Computed values

compound & space group & case & theory & result \\
\hline
C8H6N2O2Te4 & P-1 & (010) in-plane biaxial strain of +1% & r²SCAN & average DOS within approximately ±0.4 eV of the Fermi level 0.088 states/eV per atom \\
RhIn3 intermetallic & Pnma & - & HSE & average DOS within approximately ±0.4 eV of the Fermi level 0.317 states/eV per atom \\
C12H16NiO2Te8 & P-1 & - & HSE06+D3(BJ) & average DOS within approximately ±0.4 eV of the Fermi level 0.104 states/eV per atom \\
In2Cu2Ni2TiHf & P-4m2 & P-4m2 atomic arrangement with 67% mixed pairs & GGA-PBEsol & average DOS within approximately ±0.4 eV of the Fermi level 0.808 states/eV per atom; total energy with respect to the P-4m2 configuration with 100% unlike-atom pairs 172.1 meV/atom \\
TiHf2Zr3Ge2P & Amm2 & Amm2 atomic arrangement with 67% mixed pairs & optPBE-vdW & average DOS within approximately ±0.4 eV of the Fermi level 0.470 states/eV per atom \\
Ti5Co6Ni intermetallic & Immm & [010]–[100] shear strain: +0.75% & GGA-PBEsol & average DOS within approximately ±0.4 eV of the Fermi level 0.809 states/eV per atom; strain-induced change in total energy 0.155 meV/atom; shearing stress (τ) 0.539 GPa \\
FeGe6Se3Te4 & R3m & - & r²SCAN+rVV10 & average DOS within approximately ±0.4 eV of the Fermi level 0.246 states/eV per atom; spin polarization near EF -44.40 %; maximum atom-resolved spin moment 3.323 Bohr magnetons \\
Mn2RuGa intermetallic & P4/mmm & under 2 GPa pressure & SCAN & average DOS within approximately ±0.4 eV of the Fermi level 0.497 states/eV per atom; maximum atom-resolved spin moment 3.588 Bohr magnetons \\